Calculated properties

- Co3AlRu3 (No. 160): BEEF-vdW (remark: not the ground state) total magnetic moment per atom 0.60 μ_B/atom
- VLuPO (No. 51): DFT-PBEsol total magnetic moment per atom 0.00 μ_B/atom
- GaZnMn4C2 (No. 187): SCAN total magnetic moment per atom 1.23 μ_B/atom
- CrVTa3N5 (No. 160): DFT-PBEsol total magnetic moment per atom 0.21 μ_B/atom
- Al2TiLaO6 (No. 164), on the lattice of LaLuAl2O6: DFT-r2SCAN total magnetic moment per atom 0.10 μ_B/atom
- CoFeRu4Sc6 (No. 123): AM05 total magnetic moment per atom 0.12 μ_B/atom
- Ni6Pt2Fe6PdCo (No. 8): DFT-HSE06 total magnetic moment per atom 1.69 μ_B/atom
- Cu2Fe (No. 69), on the lattice of FeIr2: DFT-PBEsol total magnetic moment per atom 0.00 μ_B/atom
- IrFe6Hf (No. 123), on the lattice of VFe6Ir: WC total magnetic moment per atom 1.58 μ_B/atom
- Co3Mn2Si (No. 194), on the lattice of Ti2Co3Si: optB86b-vdW total magnetic moment per atom 1.59 μ_B/atom
- cubic CaVO3 (Pm-3m): LDA+U total magnetic moment per atom 0.20 μ_B/atom
- TiTa2HfO8 (No. 10): DFT-PBEsol total magnetic moment per atom 0.11 μ_B/atom
- Pd6FeHf (No. 123), -0.8% biaxial strain in the (001) plane: rMS-RPBEl total magnetic moment per atom 0.56 μ_B/atom
- L12 FePd3 (Pm-3m), spins alternating (111) planes: DFT-PBEsol total magnetic moment per atom 0.00 μ_B/atom [experiment: FePd3 (Cu3Au type (L1_2), Pm-3m): saturation moment per atom = 0.975 μB]
- Ni3PdPt2 (No. 10), on the lattice of Co2PdNi3: DFT-PBEsol (remark: doubtful) total magnetic moment per atom 0.33 μ_B/atom
- Sn2CoCu4Ag (No. 25), -1% biaxial strain in the (010) plane: optPBE-vdW (remark: doubtful) total magnetic moment per atom 0.10 μ_B/atom